Simulation summary

At the vdW-DF-C09 level, the (110) surface of NiCoFe3 [P4mm, #99] (3.5 Å thick) shows a work function of 4.48 eV.